Crystal & Symmetry & System & Method & Result \\
\hline
bismuth scandium oxide (BiScO₃) & R3m & - & GGA-PBEsol & electron effective mass 0.32 m0 \\
HfOI2 & R3m & at 0.5 GPa & HSE06+D3 & a-axis lattice constant 3.676 Å; unit-cell edge length c 24.10 Å; volumetric mass density 7.920 g/cm^3; mean nearest-neighbour (NN) spacing 2.599 Å \\
Co4FePtNi12 & P-1 & -2% uniaxial strain along [100] & r²SCAN & mean atomic volume 11 Å^3/atom \\
ordered Zr₀.₅Ti₀.₅Ir₂Cu & P4/mmm & - & MACE-MPA-0 (machine-learned potential) & mean atomic volume 15 Å^3/atom \\
La₂FeGaC & P4/mmm & - & HISS & net spin moment 0.5 μ_B/atom \\
L10 NiFe & - & +2.25% shear strain between [001] and [100] & EAM (force field) & strain-induced change in total energy 5.398 meV atom⁻¹; σ_shear 7.433 GPa \\
BeAg₂SnTe₃S & P1 & - & r2SCANh & calculated direct gap E_g,dir 1.369 eV; median optical excitation energy 4.549 eV \\
Sr₂GePtO₆ & Fm3̄m & - & r²SCAN & formation energy from the elements -2.0 eV per atom \\